Simulation summary

clean Rh(111) surface, Cl atom (bonded to 3 Rh of the surface) of the adsorbed product of the step HfCl4 → HfCl3* + Cl*, 1.01 nm⁻² coverage
functional: r2SCAN+rVV10
remark: the product may have lower forms
distance from Cl to the nearest surface Rh atom: 2.43 Å
length of the longest bond from chlorine to surface rhodium: 2.44 Å
height along the surface normal, measured from the adsorbate-free slab's topmost heavy atom: 1.9 Å